DFT results

[r2SCAN+U, at 0 K, by one route] Li₂SrMnF₆ in R3: spontaneous polarization = 39.2 μC cm⁻²
[r2SCAN, at 0 K, by one route] BaSrNb₂O₇ in Cmc2₁: spontaneous polarization = 31.9 μC cm⁻²
[r2SCAN+U, at 0 K, by one route] WO₃ (tungstic oxide) in R3c: spontaneous polarization = 67.7 μC cm⁻²
[r2SCAN, at 0 K, by one route] CsGeF₃ in R3m: spontaneous polarization = 35.0 μC cm⁻²
[r2SCAN+rVV10, at 0 K, by one route] LaAsTe in Pnma: spontaneous polarization = 0.0 μC cm⁻²
[r2SCAN, at 0 K, by one route] Pb₂DyTaO₆ in C2/c: spontaneous polarization = 0.0 μC cm⁻²
[vdW-DF3-opt2, at 0 K, by one route] Bi4CdSe7 in P-3m1: spontaneous polarization = 0.0 μC cm⁻²
[r2SCAN+rVV10, at 0 K, by one route] LaAs2 in Cc: spontaneous polarization = 21.9 μC cm⁻²